Simulation summary

Q: What does r2SCAN give for Ca2LaAu2 (P21/m)?
A: The real relative permittivity (n² − k²) at 633 nm is -7.9 and the ε2 at 633 nm is 11.

Task: estimate the r2SCAN result for Sc4Ni2PdAg (R-3m).
Answer: real relative permittivity (n² − k²) at 633 nm -0.92 and ε2 at 633 nm 8.9

Q: What does r2SCAN give for PdCuAg2 (Pmma)?
A: The real relative permittivity (n² − k²) at 633 nm is -9.3 and the ε2 at 633 nm is 14.

Q: What does r2SCAN give for TaNbAu (P21/m)?
A: The real relative permittivity (n² − k²) at 633 nm is -4.2 and the ε2 at 633 nm is 24.

Q: What does r2SCAN give for Y3Ir7Zn2 (R-3m)?
A: The real relative permittivity (n² − k²) at 633 nm is -13 and the ε2 at 633 nm is 29.

Task: estimate the r2SCAN result for Y6Ag5 (Immm).
Answer: real relative permittivity (n² − k²) at 633 nm -4.6 and ε2 at 633 nm 8.4

Q: What does r2SCAN give for TaRuAs (P-6m2)?
A: The real relative permittivity (n² − k²) at 633 nm is 18 and the ε2 at 633 nm is 18.

Task: estimate the r2SCAN result for VNiRuAl (F-43m).
Answer: real relative permittivity (n² − k²) at 633 nm 8.3 and ε2 at 633 nm 23

Task: estimate the r2SCAN result for AgAu4Bi (F-43m).
Answer: real relative permittivity (n² − k²) at 633 nm -2.4 and ε2 at 633 nm 18

Q: What does r2SCAN give for NiIrSn2 (Pmma)?
A: The real relative permittivity (n² − k²) at 633 nm is -6.2 and the ε2 at 633 nm is 14.

Task: estimate the r2SCAN result for Li3Ga2 (R-3m).
Answer: real relative permittivity (n² − k²) at 633 nm 12 and ε2 at 633 nm 16

Q: What does r2SCAN give for ScTiCu4Al2 (P4/mmm)?
A: The real relative permittivity (n² − k²) at 633 nm is -0.51 and the ε2 at 633 nm is 13.

Task: estimate the r2SCAN result for Mg7In2Al2 (C2/m).
Answer: real relative permittivity (n² − k²) at 633 nm -35 and ε2 at 633 nm 17

Task: estimate the r2SCAN result for CrPt2Sn4 (R-3m).
Answer: real relative permittivity (n² − k²) at 633 nm 2.0 and ε2 at 633 nm 19

Task: estimate the r2SCAN result for Ta5MnFe4 (P4/mmm).
Answer: real relative permittivity (n² − k²) at 633 nm 11 and ε2 at 633 nm 27

Task: estimate the r2SCAN result for Fe2TiGe (P4/mmm).
Answer: real relative permittivity (n² − k²) at 633 nm 1.4 and ε2 at 633 nm 21

Q: What does r2SCAN give for LaPtGe2 (Cmcm)?
A: The real relative permittivity (n² − k²) at 633 nm is 2.2 and the ε2 at 633 nm is 15.

Q: What does r2SCAN give for Ti4FeIr5 (P4/mmm)?
A: The real relative permittivity (n² − k²) at 633 nm is 13 and the ε2 at 633 nm is 20.

Q: What does r2SCAN give for Hf2GeP (P63/mmc)?
A: The real relative permittivity (n² − k²) at 633 nm is 11 and the ε2 at 633 nm is 21.

Q: What does r2SCAN give for Y3PdCu2 (Cmmm)?
A: The real relative permittivity (n² − k²) at 633 nm is -3.5 and the ε2 at 633 nm is 7.3.

Task: estimate the r2SCAN result for Ba2PdAu2 (C2/m).
Answer: real relative permittivity (n² − k²) at 633 nm -0.10 and ε2 at 633 nm 10

Task: estimate the r2SCAN result for Ni7SnSb2 (I4/mmm).
Answer: real relative permittivity (n² − k²) at 633 nm -11 and ε2 at 633 nm 16

Task: estimate the r2SCAN result for SrCaRhCu (Amm2).
Answer: real relative permittivity (n² − k²) at 633 nm -2.4 and ε2 at 633 nm 13

Task: estimate the r2SCAN result for ZrRhIrIn (F-43m).
Answer: real relative permittivity (n² − k²) at 633 nm 1.9 and ε2 at 633 nm 17